When O substituting for N in WN2 [Fd-3m] (1 in 16) is calculated with DFT-HSE06 (remark: doubtful: the step to a band edge, which was taken from another method's bands, may not hold here), the computed widest gap near the Fermi level is 0.712 eV and the computed gap between filled and empty levels is 0.000 eV.
When a sheet of Sb2Te3 (antimony telluride) [R-3m] (1 monolayer) is calculated with optB88-vdW, the ionization energy is 5.22 eV.
We ran r²SCAN+rVV10 on CsAgO [I4/mmm] and found that its elastic constant C44 is 5.55 GPa, its Poisson's ratio (Hill average) is 0.336, its longitudinal speed of sound in a polycrystal is 2.703 km/s, its transverse speed of sound in a polycrystal is 1.342 km/s and its elastic Debye temperature is 151.0 K.
When a (0 1 0)-oriented surface of NiPdGe2 [Pmc2_1] (11.9 Å thin film) is calculated with PET-OMat-S (machine-learned potential), the surface energy is 1.25 J/m2.
When Zn4S3Te [P3m1] is calculated with DFT-PBEsol, the lattice constant a is 3.913 Å, the lattice constant c is 12.84 Å, the density is 4.734 g/cm³, the mean distance to the nearest neighbour is 2.351 Å and the shortest distance between two atoms is 2.297 Å.
We ran SevenNet-l3i5 (machine-learned potential) on the (100) surface of alpha-MoSi2 [I4/mmm] (6.4 Å film) and found that its surface energy is 2.06 J/m2.
We ran DFT-PBEsol on the point defect Nb_Ti in HfTiO4 (hafnium titanate) [Pmc2_1] (1 out of 4) (remark: doubtful: the moment doesn't fit the electron count, so bands are partly filled on this k-mesh) and found that its net spin moment of the cell is 0.555 μB and its largest spin moment on one atom is 0.145 μB.
When Zn2HgCd2Se4S [Cm] is calculated with DFT-PBE, the volume is 26.5 Å³/atom.
When the (11-20) surface of Hg2Zn2S3Se [P3m1] (4.1 Å film) is calculated with PET-MAD-S 1.6 (machine-learned potential), the surface energy is 0.25 J/m2.
When the point defect F_O (next to 4 Mg and 2 Zn) in ZnMg4O5 [C2/m] (dopant: F, 6.67%) is calculated with DFT-PBEsol, the lattice constant a is 10.03 Å, the lattice constant b is 3.008 Å, the lattice constant c is 7.412 Å, the mean distance from the doped site to its 6 nearest neighbours is 2.242 Å and the change in volume per atom is 2.873 %.
We ran DFT-PBE on the (11-20) surface of hexagonal WC [P-6m2] (7.3 Å film) and found that its surface energy is 3.76 J/m2. When WC (P-6m2) is measured, the mean surface energy is 2.8 J/m².
We ran DFT-PBEsol on Ba2LaCu2TlO7 [Pmm2] and found that its density of states within about 0.4 eV of the Fermi level is 0.156 states/eV per atom.